{"formula": "BaAgSi", "sg": "P2_13, No. 198", "case": "lanthanum atom occupying a barium lattice site, 1 out of 8", "xc": "r²SCAN", "near-Fermi-level density of states (DOS, window half-width ≈ 0.4 eV) [states/eV per atom]": 0.461}